DFT results

[PET-OMat-S (machine-learned potential)] monoclinic Ca2 Nb1 O3 (C2/m): ΘD (elastic) = 551.6 K
[PBEsol] trigonal Mg1 S1 Se3 Zn3 (P3m1): ΘD (elastic) = 268.9 K
[PBEsol] hexagonal Li1 Sb1 Sr1 (P63/mmc): ΘD (elastic) = 281.5 K
[r2SCAN] triclinic Au1 Ca1 F5 (P-1): ΘD (elastic) = 208.0 K